Calculated properties

## alpha-quartz silica in P3221, complex of germanium incorporated on the silicon sublattice and the hydrogen interstitial, charge 0, spin 1/2, about C1 symmetry, nucleus: O with 1 Si at 1.62 Å and 1 Ge at 1.76 Å, 1.76 Å from the atom with the most spin
DD-PBE0 on HSE06 geometries results
remark: this charge is never the stable one
¹⁷O isotropic hyperfine coupling constant: -55.5 MHz
uniaxial hyperfine constant b of the oxygen-17 nucleus (A∥ = a + 2b): -20.9 MHz
oxygen-17 quadrupole coupling constant (QCC): -5.62 MHz
Voronoi atomic spin population ρ: 0.115 electrons

## monoclinic hafnium oxide in P21/c, lanthanum incorporated on the hafnium sublattice, charge +2, spin 3/2, about C1 symmetry, nucleus: O with 3 Hf at 2.13 to 2.17 Å, 1 La at 2.37 Å and 1 O at 2.37 Å, 2.37 Å from the atom with the most spin
HSE06 results
remark: a lower, rearranged state exists
¹⁷O isotropic hyperfine coupling constant: -2.10 MHz
uniaxial hyperfine constant b of the oxygen-17 nucleus (A∥ = a + 2b): -3.27 MHz
oxygen-17 quadrupole coupling constant (QCC): 0.64 MHz
asymmetry of the EFG tensor: 0.85
Voronoi atomic spin population ρ: 0.053 electrons
s-orbital spin population in the atom's PAW sphere: 0.001 electrons